DFT results

At the HSE level, Ca₄F₄STe in Cmmm, no. 65 (uniaxially strained by +2.4% along [010], zero transverse strain) shows a theoretical band-gap energy of 3.21 eV.